Calculated properties

Si<sub>2</sub>H<sub>6</sub>(a) → SiH<sub>3</sub>SiH<sub>2</sub>(a) + H(a) on the Ru(0001) surface with a preadsorbed oxygen density of 11.8 atoms/nm², surface cell area 1.02 nm²
functional: r2SCAN+rVV10//rev-vdW-DF2
remark: the same calculation in rev-vdW-DF2 missed its lab check on clean surfaces' barriers; any barrier to entering the layer is left out
apparent activation barrier, referenced to the gas-phase reactant: -0.72 eV

Mo(PF<sub>3</sub>)<sub>6</sub>(a) → Mo(PF<sub>3</sub>)<sub>5</sub>(a) + PF<sub>3</sub>(a) at the Si-terminated MoSi<sub>2</sub>(112) surface, tetragonal polymorph
functional: RPBE//rev-vdW-DF2
apparent activation barrier, referenced to the gas-phase reactant: 1.97 eV

the reaction HF* → F* + H* on Mo(110) precovered with 7.1 F per nm², 1.12 nm² cell
functional: RPBE//rev-vdW-DF2
remark: any barrier to entering the layer is left out
apparent activation barrier, referenced to the gas-phase reactant: 0.71 eV

cleavage of bromine from surface-bound SiH<sub>3</sub>Br, with SiH<sub>3</sub> and Br both staying adsorbed, on tetragonal WSi<sub>2</sub>(112) terminated by silicon
functional: RPBE//rev-vdW-DF2
apparent activation barrier, referenced to the gas-phase reactant: 0.46 eV